1. Nb3Al2C (P4132): r2SCAN+rVV10 volume 14.8 A^3/atom
2. Ti2Ga3N (titanium gallium nitride) (P-3m1): r2SCAN+rVV10 bulk modulus B 132 GPa
3. Sc2CrZrGe4Se12 (C2): r2SCAN+rVV10 shear modulus 20 GPa, elastic modulus (E) 49 GPa
4. SrPbIn2Ge8N14 (P1), (10-2) surface: r2SCAN (remark: may be polar) E_surf 1.71 J m⁻²